First-principles data

Na_i in quartz (SiO2) (P3_221) (net spin moment: 1 μB for charge 0, 0 μB for charge -1, metastable defect configuration for charge -1) was studied in r2SCAN + one-dimensional multiphonon theory with HSE06 coupling (remark: one charge is never the lowest (negative U); one vibration describes it poorly; near or past the s-wave limit, so it only shows fast capture; such values missed their lab check badly, and real capture can be far faster), where its direct multiphonon capture cross-section at 300 K (electron capture at charge 0) equals 9.1e-18 cm².
The (H_i + F_i) complex in InGaZnO4 (P2/m) (ordered cations, spin moment of 2 μB in the +2 charge state and 1 μB in the +1 charge state) was studied in HSE06 + one-dimensional multiphonon theory (remark: the same atoms are lower as another defect; from an extrapolated curve; other routes probably dominate; such values missed their lab check badly, and real capture can be far faster), where its direct multiphonon capture cross-section at 300 K (electron capture at charge +2) equals 5e-23 cm², its direct multiphonon capture cross-section at 150 K (electron capture at charge +2) equals 1e-24 cm², its direct multiphonon capture cross-section at 450 K (electron capture at charge +2) equals 1.3e-21 cm², its direct multiphonon capture coefficient at 300 K (electron capture at charge +2) equals 1.2e-15 cm³/s and its activation energy of the capture cross-section near 300 K (electron capture at charge +2) equals 0.20 eV.